Simulation summary

compound  space group  functional  remark  E_form [eV/atom]
PbLa2SnO6  R3  DFT-PBEsol  doubtful: it includes the strain energy of another functional's geometry  -2.42